Formula	Symmetry	Functional	Result
VCoAl2	P4/mmm	r2SCAN meta-GGA	avg. Bader vol. (V) 14.2 Å^3; avg. Bader vol. (Co) 19.4 Å^3; avg. Bader vol. (Al) 8.7 Å^3
orthorhombic La₅Pt₄Au	Immm	r2SCAN meta-GGA	avg. Bader vol. (La) 22.1 Å^3; avg. Bader vol. (Pt) 33.0 Å^3; avg. Bader vol. (Au) 33.9 Å^3
orthorhombic ordered Mg₀.₅Zn₁.₅Au	Immm	r2SCAN meta-GGA	avg. Bader vol. (Mg) 6.0 Å^3; avg. Bader vol. (Au) 25.5 Å^3; avg. Bader vol. (Zn) 14.8 Å^3
orthorhombic SrPd₂AsH	Cmcm	r2SCAN meta-GGA	avg. Bader vol. (Sr) 18.0 Å^3; avg. Bader vol. (Pd) 19.8 Å^3; avg. Bader vol. (As) 19.1 Å^3; avg. Bader vol. (H) 6.6 Å^3